According to PBEsol, Si: the Si(001) surface with 1 F added and 3 Si removed, structure fe40b7 has an energy relative to the initial configuration of 0.08 eV.